Computed values

Q: What does optB88-vdW on rev-vdW-DF2 geometries give for an ordered monolayer of the carboxylic acid C9H18O2 (R-COOH → RCOO* + ½ H2, R = octyl) on bare Mo(110) surface (molecular coverage 3.58 nm⁻², 1 per periodic cell) (remark: not checked against measurements; a carboxylate has bent over, and binds through its carbon too)?
A: The monolayer formation energy per molecule from the uncoated substrate and the vapor (negative values favorable) is -3.26 eV.

Q: What does rev-vdW-DF2 give for an ordered monolayer of the thiol C11H22S (R-SH → RS* + ½ H2, R = undec-10-enyl) on bare W(110) (3.54 molecules per nm², 1 per cell) (remark: not checked against measurements)?
A: The monolayer formation energy per molecule from the uncoated substrate and the vapor (negative values favorable) is -3.32 eV, the reaction energy per unit area relative to the uncoated surface and gas-phase molecules (negative = favorable) is -11.7 eV/nm² and the work function Φ of the uncoated substrate is 5.07 eV.

Task: estimate the r2SCAN+rVV10 on rev-vdW-DF2 geometries result for an ordered monolayer of the thiol C10H5F17S (R-SH → RS* + H*, R = 1H,1H,2H,2H-perfluorodecyl, H* on a surface anion) on clean (0001) facet of α-phase Al2O3 (molecular coverage 2.56 nm⁻², 1 per periodic cell) (remark: not checked against measurements).
Answer: monolayer formation energy per molecule from the uncoated substrate and the vapor (negative values favorable) -2.78 eV

Task: estimate the BEEF-vdW on rev-vdW-DF2 geometries result for an ordered monolayer of the carboxylic acid C7H6O2 (R-COOH → RCOO* + H*, R = phenyl, H* on a surface anion) on uncoated Cu2O(111) substrate (molecular coverage 4.84 nm⁻², 3 per periodic cell) (remark: not checked against measurements; a non-stoichiometric surface may be more stable; not every molecule is bonded to the surface; protons moved, so the layer isn't quite the equation's product; includes a rearrangement of the surface).
Answer: monolayer formation energy per molecule from the uncoated substrate and the vapor (negative values favorable) -1.24 eV

Q: What does r2SCAN+rVV10 on rev-vdW-DF2 geometries give for an ordered monolayer of the phosphonic acid C4H11O3P (R-PO(OH)2 → RPO3* + H2, R = butyl) on bare Ru(0001) surface (molecular coverage 4.54 nm⁻², 2 per periodic cell) (remark: not checked against measurements)?
A: The monolayer formation energy per molecule from the uncoated substrate and the vapor (negative values favorable) is -2.42 eV and the work function Φ of the uncoated substrate is 5.16 eV.

Q: What does optB88-vdW on rev-vdW-DF2 geometries give for an ordered monolayer of the carboxylic acid C9H18O2 (R-COOH → RCOO* + ½ H2, R = octyl) on bare Cu(100) surface (molecular coverage 4.51 nm⁻², 2 per periodic cell) (remark: not checked against measurements)?
A: The monolayer formation energy per molecule from the uncoated substrate and the vapor (negative values favorable) is -1.91 eV.

Q: What does optB88-vdW on rev-vdW-DF2 geometries give for an ordered monolayer of the thiol C12H23F3S (R-SH → RS* + H*, R = 12,12,12-trifluorododecyl, H* on a surface anion) on clean (101) facet of anatase-phase TiO2 (molecular coverage 3.45 nm⁻², 2 per periodic cell) (remark: not checked against measurements; protons moved, so the layer isn't quite the equation's product)?
A: The monolayer formation energy per molecule from the uncoated substrate and the vapor (negative values favorable) is -2.21 eV.

Task: estimate the r2SCAN+rVV10 on rev-vdW-DF2 geometries result for an ordered monolayer of the thiol C4H10S (R-SH → RS* + H*, R = butyl, H* on a surface anion) on clean monoclinic WO3(001) (molecular coverage 1.84 nm⁻², 1 per periodic cell) (remark: not checked against measurements; protons moved, so the layer isn't quite the equation's product).
Answer: monolayer formation energy per molecule from the uncoated substrate and the vapor (negative values favorable) -1.25 eV

Q: What does r2SCAN+rVV10 on rev-vdW-DF2 geometries give for an ordered monolayer of the alcohol C12H26O (R-OH → RO* + H*, R = dodecyl, H* on a surface anion) on clean monoclinic HfO2(-111) (molecular coverage 4.58 nm⁻², 2 per periodic cell) (remark: not checked against measurements; protons moved, so the layer isn't quite the equation's product)?
A: The monolayer formation energy per molecule from the uncoated substrate and the vapor (negative values favorable) is -2.49 eV.

Q: What does rev-vdW-DF2 give for an ordered monolayer of the phosphonic acid C6H7O3P (R-PO(OH)2 → RPO3* + H2, R = phenyl) on uncoated TiN(100) substrate (molecular coverage 3.74 nm⁻², 1 per periodic cell) (remark: not checked against measurements)?
A: The monolayer formation energy per molecule from the uncoated substrate and the vapor (negative values favorable) is -2.99 eV, the reaction energy per unit area relative to the uncoated surface and gas-phase molecules (negative = favorable) is -11.2 eV/nm² and the work function Φ of the uncoated substrate is 3.20 eV.

Task: estimate the r2SCAN+rVV10 on rev-vdW-DF2 geometries result for an ordered monolayer of the carboxylic acid C3H6O2 (R-COOH → RCOO* + ½ H2, R = ethyl) on bare Co(0001) (4.76 molecules per nm², 1 per cell) (remark: not checked against measurements).
Answer: monolayer formation energy per molecule from the uncoated substrate and the vapor (negative values favorable) -1.24 eV and work function Φ of the uncoated substrate 5.11 eV